Computed values

surface-hydroxylated m-ZrO$_{2}$($\bar{1}$11) (4.5 OH_br/nm²), surface Zr atom (bonded to 7 O, and to O of the adsorbate; 1.7 Å below the adsorbate-free surface's top heavy atom) beside intact adsorbed Si(nPr)(OMe)3, surface coverage 0.75 nm⁻² / HSE06 ΔSCF on r2SCAN+rVV10 geometries (remark: its lab check passed, but had no case like this; a bond of the surface opens; less sure for a transition metal in a compound) / core-level Zr 3d5/2 binding-energy shift (relative to the substrate's own line): 0.35 eV